First-principles data

Calculations on Fe8Pt6CoPd (space group P-1) with PBEsol+DMFT yield a calculated energy band gap of 0.00 eV. Calculations on PuF3 (plutonium trifluoride) (space group P63/m, #176) with r2SCAN meta-GGA yield a net magnetic moment μ of 1.25 μB/atom. With r2SCAN meta-GGA, we obtain for Sn3VS5Se3 (space group Cm, #8) a D_calc of 4.626 g/cc, an average nearest-neighbor distance of 2.508 Å, a unit-cell parameter a of 12.57 Å, a length of lattice vector b of 7.643 Å, a unit-cell parameter c of 7.259 Å and a lattice parameter β (conventional cell) of 124.1 °. With MACE-MPA-0 (machine-learned potential), we obtain for GaRu8 (space group I4/mmm, #139) a formation enthalpy of 0.04 eV/atom. Calculations on NiTe2O6F2 (space group P-3, #147) (at the lattice parameters of PtTe2O6F2) with N12 yield a net magnetic moment μ of 0.18 μB/atom. With HSE06 hybrid DFT, we obtain for PrVOSe2 (space group C2/m) (-1.5% biaxial strain in the (001) plane) a maximum spin magnetic moment on a single atom of 1.914 Bohr magnetons. Calculations on CS14 (space group R-3m, #166) (under 6 GPa) with AM05 yield a calculated energy band gap of 2.00 eV. With r2SCAN meta-GGA, we obtain for Pt7Mn3 (space group C2/m, #12) (ε = -3% along [010], all other strain components zero) a calculated energy band gap of 0.00 eV. Calculations on Zn4CdSe3Te2 (space group Cm, #8) (+0.8% (001) biaxial strain) with r2SCAN meta-GGA yield an E_strained − E_unstrained of 0.839 meV/atom and a mean in-plane stress σ∥ (positive = tensile) of 0.638 GPa. With DFT (PBEsol), we obtain for Ti5Ge2Si3 (space group P2/m) (at 4.5 GPa) (remark: doubtful) an electronic density of states near the Fermi level (within about 0.2 eV) of 0.536 states/eV per atom. Calculations on AuH4WNTe4 (space group I-4, #82) (at the lattice parameters of AgH4WNTe4) with TPSSh yield a calculated minimum direct energy gap of 1.332 eV. Calculations on Al3Y2Si2 (space group C2/m, #12) with r2SCAN meta-GGA yield an electronic density of states near the Fermi level (within about 0.2 eV) of 0.280 states/eV per atom, a VRH shear modulus G of 71.45 GPa, a modulus of elasticity (Hill average) of 170.1 GPa, a Poisson's ratio (Voigt–Reuss–Hill average) of 0.190, a longitudinal wave speed cL in a polycrystal of 6.898 km/s and an aggregate shear-wave velocity VS of 4.267 km/s. With GLLB-SC, we obtain for CdHgZn2Te4 (space group Pm) (-2.4% biaxial strain in the (001) plane) an electron effective mass m* of 0.07 m_0. With DFT (PBEsol), we obtain for KAlSe2 (space group I4/mcm) (+2.4% biaxial strain in the (001) plane) an average volume per atom of 26.5 Å³ per atom. Calculations on C2H6N10S2 (space group P-1, #2) (+1% (001) biaxial strain) with HSE06+BSE yield a lowest direct exciton binding energy of 1.355 eV and an E_opt (first bright exciton) of 2.143 eV. With r2SCAN meta-GGA, we obtain for Mo2As3 (space group C2/m, #12) ([001] axis strained uniaxially by +2%) a longest As bond length in the first coordination shell of 2.614 Å and an average transverse strain of -0.479 %.